Calculated properties

| formula | symmetry | system | functional | total spin moment ms of the cell [μ_B] | maximum spin magnetic moment on a single atom [μ_B] |
|---|---|---|---|---|---|
| MnZnS₂ | P4/mmm, tetragonal | Cu_Mn defect, 1 in 8 | HSE06 | 33.93 | 4.281 |
| InGaAl2O6 | R3 | neutral Ga vacancy, 40-atom cell | PBEsol | 3 | 0.261 |